DFT results

| formula | space group | system | theory | volume [Å³ per atom] |
|---|---|---|---|---|
| BaSi6N8 | Imm2 | - | PBEsol | 12 |
| GeSi5 | I-4m2 | at 4 GPa | PBEsol | 20 |